Calculated properties

Within PBE+D3(BJ), ordered Sn₀.₅Si₀.₅O₂ (0 1 0) [Cmmm, #65] (12.9 Å film) is found to have an electron affinity χ of 5.7 eV.

The (11-20) surface of Ti [P6/mmm] (4.5 Å film) was studied in DFT (PBE), where its workfunction equals 3.3 eV. Measurements on Ti (P63/mmc) find a work function of 4.1 eV (approximate value, photoelectric threshold).

H₄MnO₂BrCl [Cm, #8] was studied in DFT (LDA) (remark: not the ground state; doubtful: it includes the strain energy of another functional's geometry), where its ΔE_mix vs. C2/m H₄MnO₂Cl₂ and C2/m H₄MnO₂Br₂ equals 3.649 meV atom⁻¹.

Within DFT (PBE), a vanadium substitutional on molybdenum in ordered W₀.₅Mo₀.₅O₃ [P4mm, #99] (1 in 4) is found to have a theoretical width of the largest electronic gap close to EF of 0.382 eV and a theoretical E_gap (HOMO-LUMO) of 0.000 eV.

Within DFT (PBEsol), a neutral Zr-on-Hf antisite (site 1 of 3) in Hf5ZrN6 [C2/m] (36-atom cell) is found to have an average nearest-neighbor outward relaxation at the defect site of 0.037 angstrom and a largest atomic shift in the host crystal of 0.040 angstrom.

Within DFT (r2SCAN), In substituting for Sn (site 2 of 2) in Sn2SiGe3 [P3m1] (5.56% In) is found to have an electronic density of states near the Fermi level (within about 0.4 eV) of 0.084 states/eV per atom.

The point defect Se_I (2-fold site) in TlAg₂I₃ [Cmcm, #63] (1 in 12) was studied in MACE-MPA-0 (machine-learned potential), where its substitution energy E_sub equals 0.8 eV.

Within DFT (PBE), the (110) surface of zinc-blende GaN [F-43m] (8.1 Å film) is found to have an electron affinity χ of 4.1 eV. When GaN (P63mc) is measured, the electron affinity is 4.1 eV.

SnPbS₂ (1 1 0) [P4/mmm, #123] (11.8 Å film) was studied in DFT (PBEsol), where its ⟨dNN⟩ equals 2.628 angstrom, its slab thickness between the outermost nuclei equals 8.929 angstrom and its shortest interatomic distance equals 2.560 angstrom.

Within CHGNet 0.3.0+D3(BJ) (machine-learned potential), a nanosheet of MoSSe [Pnma, #62] (1 layer) is found to have a cleavage energy of 0.5 J/m².

WVS₃Se [P3m1, #156] was studied in DFT (LDA), where its electronic density of states near the Fermi level (within about 0.4 eV) equals 0.399 states/eV per atom, its near-EF spin polarization equals -10.02 % and its highest spin magnetic moment among all atomic sites equals 0.370 Bohr magnetons.

Within DFT (PBE), a nanosheet of HfSSe [P3m1, #156] (1 layer) (remark: doubtful) is found to have a valence band maximum below the vacuum level of 6.0 eV.